Simulation summary

## α-Al2O3 in R-3c, F on O's site next to F on O's site, charge 0, atom: Al with 4 O at 1.86 to 2.06 Å and 1 F at 2.41 Å, 2.4 Å from the defect
HSE06 ΔSCF on r2SCAN geometries results
remark: such values missed their lab check, which had only other elements
Al 2p core-level shift (CLS) referenced to the ideal bulk crystal: -1.58 eV